Calculated properties

| compound | space group | system | theory | remark | result |
|---|---|---|---|---|---|
| trigonal zirconium tantalum carbide ZrTa2C3 | P-3m1 | neutral Zr vacancy (V_Zr), 24-atom cell | DFT-r2SCAN | - | DOS within ~0.4 eV of E_F 0.238 states/eV per atom |
| Rb2PdAgF6 | I4/mmm | neutral F vacancy, 30-atom cell | DFT-PBEsol | - | DOS within ~0.4 eV of E_F 0.219 states/eV per atom |
| Co3Ni2Si10 | C2/m | neutral Si vacancy (site 3 of 5), 45-atom cell | AM05 | - | DOS within ~0.4 eV of E_F 0.292 states/eV per atom |
| trigonal NbMoSe3Te | P3m1 | - | rev-vdW-DF2 | - | DOS within ~0.4 eV of E_F 0.497 states/eV per atom |
| monoclinic lanthanum titanium silicide LaTi3Si4 | Pm | substitutional Sb impurity at the Si site (Sb_Si) (site 3 of 4), 6.25% Sb | DFT (LDA) | - | DOS within ~0.4 eV of E_F 0.604 states/eV per atom |
| tetragonal strontium platinum germanide SrPtGe3 | I4mm | - | DFT-PBE | - | DOS within ~0.4 eV of E_F 0.321 states/eV per atom |
| cubic CuGaAl intermetallic | F-43m | neutral Ga vacancy (V_Ga), 24-atom cell | DFT-r2SCAN | - | DOS within ~0.4 eV of E_F 0.291 states/eV per atom |
| TaNbB2 | Amm2 | Cl substituting for B (site 1 of 2), 25% Cl | DFT-r2SCAN | - | DOS within ~0.4 eV of E_F 0.386 states/eV per atom |
| tetragonal Ru2Al3 intermetallic | I4/mmm | substitutional Zn impurity at the Al site (Zn_Al) (next to 9 Al and 5 Ru), 1 in 15 | DFT-PBEsol | - | DOS within ~0.4 eV of E_F 0.365 states/eV per atom |
| monoclinic ordered Hf0.75Zr0.25N | Cm | - | DFT-r2SCAN | - | DOS within ~0.4 eV of E_F 0.237 states/eV per atom |
| orthorhombic PtPb4 intermetallic | Ccce | - | DFT (LDA) | doubtful | DOS within ~0.4 eV of E_F 0.496 states/eV per atom |
| hexagonal tungsten aluminum nitride W2AlN | P6_3/mmc | neutral W vacancy (V_W), 32-atom cell | optB88-vdW | - | DOS within ~0.4 eV of E_F 0.561 states/eV per atom |
| hexagonal vanadium diboride | - | substitutional C impurity at the B site (C_B), 1 in 16 | DFT-PBEsol | - | DOS within ~0.4 eV of E_F 0.426 states/eV per atom |
| trigonal ordered Hf0.2Ti0.8S0.6Se1.4 | P3m1 | - | DFT (LDA) | - | DOS within ~0.4 eV of E_F 0.278 states/eV per atom |
| tetragonal lanthanum nickel zinc antimonide La2NiZnSb4 | P-4m2 | - | DFT-PBE | - | DOS within ~0.4 eV of E_F 0.393 states/eV per atom |
| monoclinic CuHfZr intermetallic | C2/m | - | DFT-PBEsol | - | DOS within ~0.4 eV of E_F 0.988 states/eV per atom; excess enthalpy over a mechanical mixture of C2/m CuZr2 and C2/m CuHf2 5.220 meV per atom |
| Ni5Al3 | Cmmm | Cu substituting for Ni (next to 6 Al and 7 Ni), under -2% of biaxial strain in the (001) plane ({110} on the underlying tetragonal axes), 10% Cu | revTPSS | - | DOS within ~0.4 eV of E_F 0.473 states/eV per atom |
| Sn2Si4C5Ge | Pm | Bi substituting for Sn (4-fold site), 1 in 4 | DFT-r2SCAN | - | DOS within ~0.4 eV of E_F 0.128 states/eV per atom |
| monoclinic hafnium zirconium nitride HfZr5N6 | C2/m | - | PW91 | - | DOS within ~0.4 eV of E_F 0.298 states/eV per atom |
| B2 CoFe | Pm-3m | - | PW91 | doubtful | DOS within ~0.4 eV of E_F 0.693 states/eV per atom; DOS spin polarization near E_F -54.83 % |
| orthorhombic PtCuAsS2 | Cmc2_1 | - | DFT-PBEsol | doubtful: the average over energy may be far from the value at the Fermi level itself, and can even change the other way | DOS within ~0.4 eV of E_F 0.209 states/eV per atom |
| hexagonal tungsten vanadium sulfide WVS4 | P-6m2 | - | rev-vdW-DF2 | - | DOS within ~0.4 eV of E_F 0.319 states/eV per atom; DOS spin polarization near E_F -17.13 %; largest atomic spin magnetic moment 0.642 Bohr magnetons |
| orthorhombic ruthenium molybdenum silicide RuMo3Si8 | Cmmm | - | DFT-PBEsol | - | DOS within ~0.4 eV of E_F 0.334 states/eV per atom |
| PtNiGe | Pmmn | Cu substituting for Ni, 12.5% Cu | DFT-r2SCAN | - | DOS within ~0.4 eV of E_F 0.406 states/eV per atom |